Q: What does ωB97M-V//r2SCAN+rVV10 give for the reaction OH* + H* → O* + H2(g) (elimination from an adsorbed fragment; the group's H leaves with the other site's H) at two neighbouring top atoms (Ga-OH and Ga-H) on H-precovered GaN(0001), reaction site excepted (H coverage of 3/4 monolayer, surface supercell of 1.05 nm²) (remark: not checked against measurements; the surface rearranged as it relaxed)?
A: The reaction energy (to the separated products) is 1.40 eV, the reaction energy (to the adsorbed products, before desorption) is 1.26 eV and the desorption energy of the gaseous product is 0.14 eV.

Q: What does RPBE + a Boltzmann size-effect model give for cubic RhBe in Pm-3m, No. 221 (orientation-averaged, single crystal, diffuse surface scattering (p = 0)) (remark: not checked against measurements; its bulk resistivity comes from a calculation that missed its lab check)?
A: The square-wire resistivity at 295 K (5 nm wide) is 17.6 μΩ cm, the square-wire resistivity at 295 K (10 nm wide) is 12.0 μΩ cm, the square-wire resistivity at 295 K (20 nm wide) is 9.18 μΩ cm and the square-wire resistivity at 295 K (50 nm wide) is 7.57 μΩ cm.

Q: What does r2SCAN-D4//ωB97X-D3(BJ) give for the gas-phase dissociative ionization e⁻ + Ir(PF3)2 → Ir(PF3)⁺ + PF3 + 2 e⁻ (remark: not checked against measurements; includes a large, rough spin-orbit shift)?
A: The thermochemical threshold energy at 0 K is 10.08 eV.

Task: estimate the r2SCAN-D4//ωB97X-D3(BJ) result for electron-impact dissociative attachment of GeH2(PH3) gas forming GeH(PH3) and H⁻ (remark: not checked against measurements).
Answer: thermochemical threshold energy at 0 K 2.15 eV